LDA on r²SCAN+rVV10 geometries run on substrate-free Hf0.5Zr0.5O2 film with a thickness of 5 cation layers, cut parallel to the (111) plane of the polar Pca21 crystal, polar axis c, Hf and Zr in alternate planes, with 2 × (OH⁻ added on the positive face and H⁺ added on the negative face) per 45 Å² cell (remark: not checked against measurements) finished: parent-crystal ΔE vs. bulk monoclinic (P21/c) = 43.3 meV per cation
r²SCAN on r²SCAN+rVV10 geometries run on slab model of the tetragonal ZrO2 (112) surface (P42/nmc, free-standing, 8 cation layers), indexed on a 3.6 × 3.6 × 5.2 Å cell, with 3 × (O replaced by 2 F) on each face per 37 Å² cell (remark: not checked against measurements) finished: parent-crystal ΔE vs. bulk monoclinic (P21/c) = 79.8 meV per cation